PBEsol gives monoclinic TlKCs2F4 (Cm, #8) a hole mass (harmonic mean over directions) of 1.013 m_e, a shear modulus (Hill average) of 6.66 GPa, a Young's modulus (Hill average) of 17.82 GPa, a highest zone-centre vibration of the computed cell of 205.5 cm⁻¹, an energy of mixing from Cs3TlF4 and K3TlF4 in the R3m structure of 25.69 meV/atom and a Poisson's ratio (Hill average) of 0.339.

LAK gives rhombohedral ordered In0.2Al0.8N (R-3m, #166) a hole mass (harmonic mean over directions) of 0.831 m_e.

PBEsol gives cubic FeMg2H6 (Fm-3m, #225) (at 20 GPa) (remark: doubtful) a hole mass (harmonic mean over directions) of 7.285 m_e.

EV93 gives KZnHgAlS4 (C2) a hole mass (harmonic mean over directions) of 1.978 m_e.

optPBE-vdW predicts that rhombohedral ordered CoPSe0.25S0.75 (R3, #146) has a hole mass (harmonic mean over directions) of 0.501 m_e and an energy of mixing from CoPS and CoPSe in the P213 structure of 11.40 meV/atom.

PBEsol+D3(BJ) gives orthorhombic Ba2GeSe4 (Ama2, #40) a hole mass (harmonic mean over directions) of 0.528 m_e.

PBEsol gives triclinic In2HgSeTe3 (P1, #1) a hole mass (harmonic mean over directions) of 0.125 m_e, a shear modulus (Hill average) of 14.17 GPa, a Young's modulus (Hill average) of 36.11 GPa, a Poisson's ratio (Hill average) of 0.274 and a longitudinal speed of sound in a polycrystal of 2.662 km/s.

r2SCAN predicts that triclinic ordered TiSnTe0.5S1.5Se2 (P1, #1) (remark: doubtful) has a hole mass (harmonic mean over directions) of 0.846 m_e.

mTASK gives monoclinic InLaLi2Te4 (P2/m, #10) a hole mass (harmonic mean over directions) of 0.534 m_e.

PBEsol predicts that monoclinic Sn2La2S3OCl2 (Pm, #6) has a hole mass (harmonic mean over directions) of 1.372 m_e.

AM05 predicts that orthorhombic AgLuOS (Cmme, #67) (remark: doubtful) has a hole mass (harmonic mean over directions) of 0.447 m_e.

vdW-DF2 gives rhombohedral AuLi3Cl4 (R3m, #160) (remark: doubtful) a hole mass (harmonic mean over directions) of 4.204 m_e.

TM predicts that NaIn2GaI4 (P2/m) has a hole mass (harmonic mean over directions) of 0.236 m_e.

rVV10 predicts that rhombohedral Hf3Se5Te (R3, #146) (remark: doubtful: the gap is so narrow that the bands may be inverted) has a hole mass (harmonic mean over directions) of 0.234 m_e.

TASK gives GaAlB3N5 (R3m) a hole mass (harmonic mean over directions) of 0.966 m_e.

optB86b-vdW predicts that orthorhombic Hg2MgTe3 (Cmc2_1, #36) (remark: doubtful: the gap is so narrow that the bands may be inverted) has a hole mass (harmonic mean over directions) of 0.089 m_e.

r2SCAN predicts that K2Na2Cu4TeSe3 (Cm) has a hole mass (harmonic mean over directions) of 0.224 m_e, a highest zone-centre vibration of the computed cell of 229.5 cm⁻¹ and an energy of mixing from KNaCu2Te2 and KNaCu2Se2 in the P-3m1 structure of 11.15 meV/atom.

r2SCAN gives orthorhombic ordered FrCs0.5Rb0.5PtH2 (Amm2, #38) (remark: doubtful) a hole mass (harmonic mean over directions) of 1.183 m_e.

r2SCAN gives rhombohedral ordered Zn0.25Cd0.75O2 (R-3, #148) a hole mass (harmonic mean over directions) of 1.146 m_e, a highest zone-centre vibration of the computed cell of 901.8 cm⁻¹ and an energy of mixing from ZnO2 and CdO2 in the Pa-3 structure of 19.28 meV/atom.

PBEsol predicts that monoclinic ordered MgSiP0.5SbAs0.5 (C2, #5) has a hole mass (harmonic mean over directions) of 0.189 m_e, a shear modulus (Hill average) of 23.10 GPa, a Young's modulus (Hill average) of 60.70 GPa, a highest zone-centre vibration of the computed cell of 429.1 cm⁻¹, an energy of mixing from Mg2Si2PAs3 and Mg2Si2PSb3 in the C2 structure of 20.85 meV/atom and a Poisson's ratio (Hill average) of 0.314.

r2SCAN gives orthorhombic ordered Cd0.25Zn0.75Te0.5Se0.5 (Amm2, #38) a hole mass (harmonic mean over directions) of 0.264 m_e and a highest zone-centre vibration of the computed cell of 190.5 cm⁻¹.

r2SCAN predicts that monoclinic In2Mg2CaN4 (Cm, #8) (remark: doubtful) has a hole mass (harmonic mean over directions) of 0.652 m_e.

HLE17 gives trigonal MnZn2I6 (P-31m, #162) (remark: doubtful) a hole mass (harmonic mean over directions) of 0.990 m_e.

SG4 predicts that monoclinic PbSnSr4O8 (C2/m, #12) (remark: doubtful) has a hole mass (harmonic mean over directions) of 5.737 m_e.

OFR2 predicts that monoclinic ordered Sc2Te0.5Se2.5 (C2, #5) has a hole mass (harmonic mean over directions) of 0.382 m_e and an energy of mixing from Sc2Se3 and Sc2Te3 in the R-3c structure of 15.10 meV/atom.

r2SCAN predicts that monoclinic ordered In0.6Ga0.2Al0.2As0.4Sb0.6 (Cm, #8) (remark: doubtful: the gap is so narrow that the bands may be inverted) has a hole mass (harmonic mean over directions) of 0.062 m_e.

r2SCAN gives orthorhombic AgYS2 (P2_12_12_1, #19) a hole mass (harmonic mean over directions) of 0.744 m_e.

rMGGAC predicts that orthorhombic ordered Ga0.5Al0.5BN2 (Amm2, #38) has a hole mass (harmonic mean over directions) of 0.631 m_e.

r2SCAN predicts that AgIn4AlTe8 (P-42m) (remark: doubtful) has a hole mass (harmonic mean over directions) of 0.810 m_e.

r2SCAN predicts that Cs2Au2ZnHgTe4 (C222) has a hole mass (harmonic mean over directions) of 0.606 m_e, a highest zone-centre vibration of the computed cell of 191.0 cm⁻¹ and an energy of mixing from CsAuHgTe2 and CsAuZnTe2 in the Cmme structure of 3.127 meV/atom.

r²SCAN+D4 gives monoclinic ordered BaGa2Te1.5Se2.5 (Pm, #6) a hole mass (harmonic mean over directions) of 0.747 m_e and an energy of mixing from BaGa2Te4 and BaGa2Se4 in the Cccm structure of 12.94 meV/atom.

r2SCAN predicts that monoclinic CdNa2GeTe2Se2 (C2, #5) has a hole mass (harmonic mean over directions) of 1.467 m_e.